{"formula": "Mo(CH3C(CH2)(CH3)N)((CH3)3CN) adsorbed on Mo(321)", "xc": "optB88-vdW//rev-vdW-DF2", "remark": "the same calculation in rev-vdW-DF2 missed its lab check", "energy of formation from Mo(s), CH₄(g), NH₃(g) and H₂(g) [eV]": 1.71}
{"formula": "Σ31 (7-32)[11-2] symmetric tilt grain boundary in bcc W", "xc": "DFT-PBEsol", "remark": "the same calculation in r2SCAN missed its lab check", "interfacial energy of the grain boundary [J/m²]": 2.583}
{"formula": "clean Mo(110) vs. amorphous SiO₂ with 4.1 OH/nm²", "case": "initial uptake of bis(tert-butylimido)bis(dimethylamido)molybdenum after the inhibitor acetylacetone (enol) (100 Pa; a layer with a one-molecule gap in each cell wherever it stays), partial pressure of the precursor: 10 Pa", "xc": "transition-state theory on rev-vdW-DF2//r2SCAN+rVV10 (no better than guessing on published processes)", "remark": "this method missed its lab check on sticking probabilities; first steps on ideal surfaces, not a film's selectivity; one patch of a glass that a learned potential made; the slab has a lower form; this approach missed its lab check on selectivity; uptake on Mo(110) may be too low; uptake on SiO2 may be too high", "log10(R_Mo(110)/R_SiO₂) for uptake at 150 °C": -23.4, "log10(R_Mo(110)/R_SiO₂) for uptake at 250 °C": -21.4}
{"formula": "metallic silver (Ag)", "sg": "No. 225", "case": "self-supporting film (orientation (110), thickness 1.74 nm), 12 ML thick", "xc": "RPBE on rescaled r2SCAN geometries", "remark": "this method missed its lab check on elements' work functions", "Φ [eV]": 3.99}
{"formula": "isolated neutral Mn–Rb atom pair", "case": "lowest-energy electronic solution found, vs. two non-interacting atoms", "xc": "scalar-relativistic Hartree-Fock", "remark": "not checked against measurements", "interatomic potential energy U(r) at r = 0.25 Å [eV]": 9597.8, "interatomic potential energy U(r) at r = 0.3 Å [eV]": 6346.3, "interatomic potential energy U(r) at r = 0.35 Å [eV]": 4276.6, "interatomic potential energy U(r) at r = 0.4 Å [eV]": 2927.3, "interatomic potential energy U(r) at r = 0.45 Å [eV]": 2084.1, "interatomic potential energy U(r) at r = 0.5 Å [eV]": 1537.1}
{"formula": "LiPdIn₂", "sg": "No. 225", "case": "r2SCAN-optimized geometry", "xc": "DFT-r2SCAN", "Fermi velocity averaged over the Fermi surface [×10⁵ m/s]": 12.2}
{"formula": "the gas-phase ion-pair formation e⁻ + GeF2(NH2) → GeF(NH2)⁺ + F⁻ + e⁻", "xc": "PBE0-D3(BJ)//ωB97X-D3(BJ)", "remark": "not checked against measurements", "thermochemical onset at 0 K [eV]": 9.48}
{"formula": "the reaction 1/2 [RhCl3]2(g) + 3/2 SiH4(g) → Rh(s) + 3/2 SiCl2(g) + 3 H2(g)", "xc": "ωB97M(2) with measured sublimation enthalpies", "remark": "the same calculation in ωB97M-V missed its lab check", "298 K reaction enthalpy [eV]": -2.32}
{"formula": "oxygen-deficient Ga-doped rutile TiO₂ (2 Ti-site Ga and 1 O vacancy in 8 f.u.)", "case": "lowest-energy configuration found, (001) film under -2% biaxial strain, space group Cm, ideal rutile axes with a ≤ b, single domain at 0 K and constant strain", "xc": "r2SCAN+rVV10 with PBEsol's Born charges and ε∞", "remark": "this method missed its lab check; functionals disagree on whether it's polar; r2SCAN+rVV10 missed a lab check of how strain shifts anatase's soft mode; undoped rutile TiO2 comes out much too soft", "induced out-of-plane polarisation at a field of 1 MV/cm, in the softer sense [μC/cm2]": 4.75, "out-of-plane energy storage density at 1 MV/cm (softer polarity) [J/cm³]": 2.37}
{"formula": "a-InGaZnO₄ cooled at a rate of 3 × 10¹² K/s", "case": "Zn atom (bonded to 4 O; 3.35 Å from the defect) at an O vacancy holding one H (charge +1; as H on metal; the missing O was bonded to 2 In and 1 Zn; nearest metals Zn at 2.1 Å, In at 2.1 Å, In at 2.1 Å, Ga at 3.0 Å and Zn at 3.5 Å)", "xc": "DFT-r2SCAN", "remark": "not checked against measurements; a learned potential made the glass; without the cell's charged background, about 0.2 eV higher per unit of positive charge; with the core hole its sign may differ", "initial-state zinc 1s core-electron binding energy minus its mean value in the film without defects [eV]": -0.08, "initial-state Zn 1s core-level shift (CLS) from the same atom's binding energy in the pristine structure [eV]": -0.14}
{"formula": "gas-phase reaction GeMeF3 → GeF3 + Me", "xc": "PBE0-D3(BJ)", "initial-state Ge-C bond length for the ligand that is lost [angstrom]": 1.904, "total WMBO to the leaving ligand": 0.91, "relaxed bond force constant k_relaxed for the bond that dissociates [N/m]": 294, "Bader charge of the leaving ligand in the reactant [e]": -0.24, "unrelaxed electronic dissociation energy [kJ mol⁻¹]": 395}
{"formula": "gas-phase reaction VMe4 + H2O → VMe3(OH) + CH4", "xc": "ωB97M(2)//PBE0-D3(BJ)", "remark": "not checked against measurements", "reaction enthalpy ΔHr at T = 298 K [kJ mol⁻¹]": -161.1}
{"formula": "elemental ruthenium (Ru)", "sg": "No. 194", "case": "Zr at a substitutional site (Zr(Ru))", "xc": "RPBE + defect scattering theory", "orientationally averaged specific residual resistivity (dilute limit) [μΩ cm per at.%]": 4.45}
{"formula": "monoclinic ZrO₂ (1̄11) surface without adsorbates", "case": "etch step PF3(g) → F (on 1 Zr) + PF2 (on 1 O and 2 Zr) (PF3 breaking its P-F bond), computational cell spanning 1.33 nm² in the surface plane", "xc": "r2SCAN+rVV10", "remark": "the saddle covers only a later part of the step; charges from the smooth valence density", "transition-state Bader charge q of the reacting zirconium atom [e]": 2.71, "transition-state Bader charge q of the reacting oxygen atom [e]": -1.49, "transition-state Bader charge q of the reacting phosphorus atom [e]": 2.30, "transition-state Bader charge q of the reacting fluorine atom [e]": -0.74}
{"formula": "polar orthorhombic (Pca21) Hf₀.₅Zr₀.₅O₂ with Gd on 6.25% of the cation sites and compensating vacancies on 1.56% of the O sites", "case": "film orientation (111), biaxial strain -3%, alloy model: one Hf₁₅Zr₁₅Gd₂O₆₃ SQS, domain state: single, tensor axes: 1 = long axis, 3 = P direction from the fluorite reference", "xc": "DFT (LDA)", "remark": "not checked against measurements", "out-of-plane d33,f of a substrate-clamped film [pm/V]": -5.39}
{"formula": "8-formula-unit perovskite SrHfO₃ cell containing 2 Ga in place of Hf and 1 vacant O site", "case": "lowest arrangement found, stress-free, space group Amm2, pseudocubic axes a ≤ b ≤ c, single domain at 0 K and fixed strain", "xc": "r2SCAN+rVV10 with PBEsol's Born charges and ε∞", "remark": "this method missed its lab check", "mean zero-frequency dielectric permittivity ε(0)": 26.4, "zero-frequency relative permittivity along a": 25.8, "static dielectric tensor component εbb": 25.8, "static dielectric tensor component εcc": 27.7}